Q: What does DFT-LDA give for KBiSeTe in R3m, rhombohedral?
A: The electron effective mass is 0.14 electron masses.